Simulation summary

With DFT-r2SCAN, we obtain for Mn at the Σ5 (310)[001] symmetric tilt grain boundary in bcc Mo (substituting for Mo 2.1 Å from the boundary plane, one solute atom per 0.78 nm²) (remark: this method missed its lab check) an energy change on moving the solute from a substitutional site in bulk Mo to the segregation site of -0.07 eV.